Simulation summary

Task: estimate the r²SCAN+rVV10 result for Bi3Mg4Na4Sb (Pmc21, orthorhombic).
Answer: magnetic moment 0.00 μB per atom

Task: estimate the r²SCAN result for HfNiP (P-6m2).
Answer: magnetic moment 0.00 μB per atom

Task: estimate the r²SCAN result for Cs3NaO4Ti (P213, cubic).
Answer: magnetic moment 0.00 μB per atom

Q: What does r²SCAN give for BaTl3 (Cmcm, orthorhombic)?
A: The magnetic moment is 0.00 μB per atom.

Q: What does vdW-DF-cx give for AlGeSe (R-3m, rhombohedral)?
A: The magnetic moment is 0.00 μB per atom.

Q: What does r²SCAN give for Al3BeY (I4mm, tetragonal)?
A: The magnetic moment is 0.00 μB per atom.

Task: estimate the r²SCAN+rVV10 result for KNaO2Rb2 (Ibam, orthorhombic).
Answer: magnetic moment 0.00 μB per atom

Q: What does r²SCAN+rVV10 give for La4N2Se3 (C2/c)?
A: The magnetic moment is 0.00 μB per atom.

Task: estimate the LDA result for H6IrLiSr (F-43m, cubic).
Answer: magnetic moment 0.00 μB per atom

Q: What does r²SCAN+rVV10 give for Br6Cu2Zr (Cm, monoclinic)?
A: The magnetic moment is 0.00 μB per atom.

Q: What does r²SCAN+rVV10 give for InSb2Zr5 (I4/mcm, tetragonal)?
A: The magnetic moment is 0.00 μB per atom.

Task: estimate the vdW-DF3-opt2 result for Y2GeI2 (R-3m).
Answer: magnetic moment 0.00 μB per atom

Q: What does PBEsol give for CaC2-type barium dioxide?
A: The magnetic moment is 0.00 μB per atom.

Task: estimate the r²SCAN result for Cd3MgNaP3 (Cm, monoclinic).
Answer: magnetic moment 0.00 μB per atom

Task: estimate the r²SCAN+rVV10 result for Br2InNa (P4/mmm, tetragonal).
Answer: magnetic moment 0.00 μB per atom

Q: What does r²SCAN+rVV10 give for As2Li4Zn (R3m, rhombohedral)?
A: The magnetic moment is 0.00 μB per atom.

Task: estimate the PBE result for BaH3KPd (P63/mmc, hexagonal).
Answer: magnetic moment 0.00 μB per atom

Task: estimate the r²SCAN result for strontium aluminosilicate (P-3, trigonal).
Answer: magnetic moment 0.00 μB per atom

Task: estimate the PBEsol result for KO3RbSi (P21, monoclinic).
Answer: magnetic moment 0.00 μB per atom

Task: estimate the r²SCAN result for O5Si2Zn (Cccm, orthorhombic).
Answer: magnetic moment 0.00 μB per atom

Q: What does r²SCAN give for AsLiNi (Pnma, orthorhombic)?
A: The magnetic moment is 0.00 μB per atom.

Task: estimate the r²SCAN+rVV10 result for AlBaFSi (P3m1, trigonal).
Answer: magnetic moment 0.00 μB per atom

Q: What does r²SCAN give for S4ScZr2 (P2/m, monoclinic)?
A: The magnetic moment is 0.00 μB per atom.

Q: What does PBE0 give for Y2TiSiO7 (Cm)?
A: The magnetic moment is 0.00 μB per atom.

Q: What does r²SCAN+rVV10 give for As2Ca3P (P-62m, hexagonal)?
A: The magnetic moment is 0.00 μB per atom.

Task: estimate the r²SCAN result for rock-salt ZrO (Fm-3m).
Answer: magnetic moment 0.00 μB per atom

Task: estimate the r²SCAN+rVV10 result for AsILa4O4 (P4/mmm, tetragonal).
Answer: magnetic moment 0.00 μB per atom

Task: estimate the HSE06+D3 result for ordered Hg0.5Zn0.5I2 (P21/m, monoclinic).
Answer: magnetic moment 0.00 μB per atom

Task: estimate the r²SCAN+rVV10 result for Br2S2Sn3 (C2/m, monoclinic).
Answer: magnetic moment 0.00 μB per atom

Q: What does r²SCAN give for FeIr8 (I4/mmm)?
A: The magnetic moment is 0.00 μB per atom.

Task: estimate the r²SCAN+rVV10 result for PI3 (R3).
Answer: magnetic moment 0.00 μB per atom

Q: What does r²SCAN+rVV10 give for NbSe2S2 (P-1)?
A: The magnetic moment is 0.00 μB per atom.